crystal  system  method  remark  result
ZnS0.3125Te0.6875/InP heterojunction, pseudomorphic on InP(110)  -  HSE06 + spin-orbit coupling  this method failed a lab check: barrier for electrons  conduction band offset ΔEc (positive if lower in ZnS0.3125Te0.6875) -0.536 eV
I-42d MgGeP2(110) on I-42d AgAlS2(110), fit 3  -  r²SCAN+rVV10  -  separation work 0.96 J m⁻²; minimum distance across the interface 2.14 Å; interfacial dipole shift -0.19 eV
Tl(0001) on Ta2O5(100) (B-type pentoxide structure)  -  r²SCAN+rVV10  -  interface distance d_int 2.60 Å
interface between Mg and AlGaN2(0001)  -  DFT (r2SCAN)  -  interfacial energy σ -0.06 J m⁻²
CuPd(110) deposited on Si-terminated La2SiO5(010)  -  r²SCAN+rVV10  -  interface distance d_int 1.78 Å
SrP(10-10) grown on La2SiO5(10-1)  -  r²SCAN+rVV10  -  separation work 1.14 J m⁻²; minimum interfacial distance 2.42 Å; interface dipole potential step ΔV -0.41 eV
Bi2O2S(110) grown on BaF2(111)  -  r²SCAN+rVV10  -  separation work 0.31 J m⁻²; minimum interfacial distance 2.61 Å; interface dipole potential step ΔV 0.35 eV
I4/mcm Co2B(101) on P63/mmc Zr(10-10)  -  r²SCAN+rVV10  -  separation work 4.84 J m⁻²; minimum interfacial distance 2.35 Å; contact potential difference (CPD) 0.59 eV
cubic NbN(100) grown on Cu2CdSiS4(010)  -  r²SCAN+rVV10  -  minimum interfacial distance 2.01 Å; interface dipole potential step ΔV -0.80 eV
InP(100) on a CuAlTe2(001) substrate, fit 2  -  hybrid DFT (HSE06)  not checked against measurements  valence band offset ΔEv (positive if lower in CuAlTe2) -0.84 eV; conduction band offset ΔEc (positive if lower in CuAlTe2) -1.56 eV
ZnSe/Zn0.8125Cd0.1875S0.3125Se0.6875 heterojunction, pseudomorphic on GaAs(001)  -  HSE06 + spin-orbit coupling  -  conduction band offset ΔEc (positive if lower in ZnSe) -0.190 eV; valence band offset ΔEv (positive if lower in Zn0.8125Cd0.1875S0.3125Se0.6875) 0.161 eV; calculated band gap of ZnSe 2.318 eV; calculated band gap of Zn0.8125Cd0.1875S0.3125Se0.6875 2.289 eV
AgRu gate on amorphous ZrO2  -  DFT (r2SCAN)  a learned potential made the glass; this method failed a lab check: effective work function on HfO₂  WF_eff 3.963 eV
ThGe(100) on a KSmS2(10-14) substrate  -  r²SCAN+rVV10 with HSE06 band edges  this method failed a lab check: a barrier's change between two metals on one substrate; 4f levels left out  electron barrier height 0.73 eV; hole barrier height 2.36 eV
Ca2Nb2O7(110) grown on TiNiSn(110)  -  r²SCAN+rVV10  -  separation work 1.01 J m⁻²; minimum interfacial distance 1.87 Å; interface dipole potential step ΔV -0.86 eV
crystalline MoWC2 gate on amorphous HfO2, interfacial oxygen 7 nm⁻²  -  r²SCAN with HSE06 band edges  a learned potential made the glass; doubtful  hole barrier height 3.667 eV
Cr(110) deposited on N-terminated tungsten carbide-type TaN(10−12)  -  r²SCAN+rVV10  -  ideal work of separation (W_sep) 3.33 J m⁻²; W_adh (upper limit 2 × metal surface energy) 3.33 J m⁻²; wetting angle 86 °; interface distance d_int 1.34 Å
bilayer with GaS on top of antimonene  -  r²SCAN+rVV10 with HSE06 band edges  -  conduction band offset ΔEc (positive if lower in antimonene) -0.140 eV
Ti5Si3(10-10) grown on ZnWO4(110)  -  r²SCAN+rVV10  -  minimum interfacial distance 1.95 Å; interface dipole potential step ΔV -1.27 eV
Fm-3m Ni(110) on P63mc CdS(11-20)  -  r²SCAN+rVV10  this method failed a lab check: work of separation  separation work 1.96 J m⁻²
crystalline AlNb gate on amorphous ZrO2, interfacial oxygen 7 nm⁻²  -  DFT (r2SCAN)  a learned potential made the glass  Φm of the separated electrode 4.517 eV; work per unit area to separate the interface without relaxation 2.715 J m⁻²
t-ZrO2(101) grown on Pd(111)  -  r²SCAN+rVV10  it rests on a soft mode; this method missed its lab check  film's through-thickness static dielectric constant κ 47.6
Cu2ZnSiTe4(001) grown on CaSe(100)  -  r²SCAN+rVV10  -  separation work 0.68 J m⁻²; minimum interfacial distance 2.41 Å; interface dipole potential step ΔV 0.75 eV
Sc2O3(100) grown on CsHgF3(100)  -  r²SCAN+rVV10  -  separation work 1.96 J m⁻²; minimum interfacial distance 1.95 Å; interface dipole potential step ΔV -0.41 eV
Ni5Ga3 on ZnO(10-10)  -  DFT (r2SCAN)  -  interfacial energy σ 1.24 J m⁻²
ML Sb2Te3/ZrSiS interface  -  r²SCAN+rVV10 with HSE06 band edges  this method failed a lab check: a barrier's change between two contacts, against spectra  electron barrier height 0.189 eV; hole barrier height 0.545 eV
interface between Fe3Si and 4H-SiC(000-1)  -  DFT (r2SCAN)  -  interfacial energy σ 2.27 J m⁻²
Pnma LaBO3(101) on Pnma Sr3GeO(010)  -  r²SCAN+rVV10 with HSE06 band edges  -  valence band offset ΔEv (positive if lower in Sr3GeO) -4.87 eV; conduction band offset ΔEc (positive if lower in Sr3GeO) 1.21 eV
TiGe2 on BAs(110)  -  r²SCAN with HSE06 band edges  this method failed a lab check: a barrier's change between two contacts on one III–V crystal; this method failed a lab check: a barrier's change between two nitrides or other such compounds on Si or Ge  electron barrier height 1.25 eV; hole barrier height 0.51 eV
P63/mmc GaS(0001) on R-3m UO2F2(0001)  -  r²SCAN+rVV10 with HSE06 band edges  -  valence band offset ΔEv (positive if lower in UO2F2) 3.17 eV; conduction band offset ΔEc (positive if lower in UO2F2) 1.14 eV
substitutional Zr on the Ni site at the NiSi2(110)/Si(110) interface  1.59×10¹⁴ per cm²  hybrid DFT (HSE06)  another sort of site lies lower; an idealized interface; the same calculation in r2SCAN failed its lab check  Schottky barrier height for electrons, φBn 0.26 eV; p-type Schottky barrier height 0.89 eV
ZrAl3(001) grown on ScSi(001)  -  r²SCAN+rVV10  -  separation work 2.30 J m⁻²; minimum interfacial distance 2.60 Å; contact potential difference (CPD) 0.52 eV
largely disordered LaTi gate on amorphous ZrO2, interfacial oxygen 7 nm⁻²  -  DFT (r2SCAN)  a learned potential made the glass; this method failed its lab check  WF_eff 3.534 eV